| Crystal | System | Method | Remark | Shift of the top interface's electron barrier from the stoichiometric interface's [eV] |
|---|---|---|---|---|
| a shorted capacitor of polar (Pca21) ZrO2 (111) between Ru(0001) electrodes | 6 cation planes thick, hcp Ru strained to fit the film, abrupt single-domain model, polarization counted from cubic fluorite, with 1/2 O removed and 1/2 F added for each outermost cation at its top interface, polarized away from the top interface | RPBE on r2SCAN+rVV10 geometries | not checked against measurements | -0.21 |
| a shorted capacitor of tetragonal (P4mm) BaTiO3 (001) between Pt(001) electrodes | 17 cation planes thick, ending in BaO, fcc Pt strained to fit the film, abrupt single-domain model, with Pb in place of all the outermost cations at its top interface, polarized toward the top interface | r2SCAN+rVV10 | not checked against measurements | -0.46 |
| a shorted capacitor of polar (Pca21) HfO2 (001) between W(110) electrodes | 8 cation planes thick, bcc W strained to fit the film, abrupt single-domain model, polarization counted from cubic fluorite, with 1/2 O added for each outermost cation at its top interface, polarized toward the top interface | PBEsol on r2SCAN+rVV10 geometries | not checked against measurements | -0.20 |
| polar o-phase (Pca21) Hf0.5Zr0.5O2 (001) layer between two grounded Si-terminated CoSi2 (001) contacts | 8 cation planes thick, ordered alloy, fluorite-type CoSi2 strained to fit the film, abrupt single-domain model, polarization counted from cubic fluorite, with 1/2 O removed and 1/2 N added for each outermost cation at its top interface, polarized away from the top interface | TASK on r2SCAN+rVV10 geometries | not checked against measurements; the electrode is strained by up to 5.1% | 0.01 |
| short-circuited Ru(0001)/Pca2_1-Hf0.5Zr0.5O2(111)/Ru(0001) heterostructure | 6 cation planes thick, ordered alloy, hcp Ru strained to fit the film, abrupt single-domain model, polarization counted from cubic fluorite, with Zn in place of all the outermost cations and 1 O removed for each outermost cation at its top interface, polarized toward the top interface | LDA on r2SCAN+rVV10 geometries | not checked against measurements | 0.56 |
| a shorted capacitor of polar (Pca21) Hf0.5Zr0.5O2 (111) between Pt(111) electrodes | 6 cation planes thick, ordered alloy, fcc Pt strained to fit the film, abrupt single-domain model, polarization counted from cubic fluorite, with Al in place of all the outermost cations and 1/2 O removed for each outermost cation at its top interface, polarized away from the top interface | LDA on r2SCAN+rVV10 geometries | not checked against measurements; an electrode reconstructed; an electrode reconstructed in the reference capacitor | 0.00 |
| a shorted capacitor of polar (Pca21) Hf0.5Zr0.5O2 (001) between Ti-ended TiN(111) electrodes | 8 cation planes thick, ordered alloy, rock-salt TiN strained to fit the film, single domain, polarization counted from cubic fluorite, with Al in place of all the outermost cations and 1/2 O removed for each outermost cation at its top interface, polarized away from the top interface | r2SCAN+rVV10 | not checked against measurements; the film became distorted at an interface; the reference film became distorted at an interface | 0.59 |
| short-circuited W(110)/Pca2_1-Hf0.5Zr0.5O2(001)/W(110) heterostructure | 8 cation planes thick, ordered alloy, bcc W strained to fit the film, abrupt single-domain model, polarization counted from cubic fluorite, with Sr in place of all the outermost cations and 1 O removed for each outermost cation at its top interface, polarized away from the top interface | LDA on r2SCAN+rVV10 geometries | not checked against measurements | -0.50 |
| a shorted capacitor of wurtzite Al0.67Sc0.33N (0001) between Ti-ended TiN(111) electrodes | 8 cation planes thick, ordered alloy with zigzag chains of the rarer cation, rock-salt TiN strained to fit the film, single domain, with 1/3 F added for each outermost cation at its top interface, polarized away from the top interface | RPBE on r2SCAN+rVV10 geometries | not checked against measurements; the electrode is strained by up to 5.6%; an interface reacted; a band edge is near the Fermi level in r2SCAN+rVV10, so carriers may spill into the film | -0.45 |
| short-circuited Ru(0001)/Pca2_1-HfO2(111)/Ru(0001) heterostructure | 6 cation planes thick, hcp Ru strained to fit the film, abrupt single-domain model, polarization counted from cubic fluorite, with 1/2 H added for each outermost cation at its top interface, polarized toward the top interface | r2SCAN+rVV10 | not checked against measurements | -0.10 |
| a shorted capacitor of polar (Pca21) ZrO2 (001) between Mo(110) electrodes | 8 cation planes thick, bcc Mo strained to fit the film, abrupt single-domain model, polarization counted from cubic fluorite, with 1 O removed for each outermost cation at its top interface, polarized toward the top interface | TASK on r2SCAN+rVV10 geometries | not checked against measurements | -1.15 |
| a shorted capacitor of wurtzite Al0.67Sc0.33N (0001) between Pt(111) electrodes | 8 cation planes thick, ordered alloy with zigzag chains of the rarer cation, fcc Pt strained to fit the film, abrupt single-domain model, with 1 N removed and 1 O added for each outermost cation at its top interface, polarized away from the top interface | r2SCAN+rVV10 | not checked against measurements | -0.07 |
| short-circuited Mo(110)/Pca2_1-Hf0.5Zr0.5O2(001)/Mo(110) heterostructure | 8 cation planes thick, ordered alloy, bcc Mo strained to fit the film, single domain, polarization counted from cubic fluorite, with Ge in place of all the outermost cations at its top interface, polarized toward the top interface | r2SCAN+rVV10 | not checked against measurements; an interface reacted | -0.45 |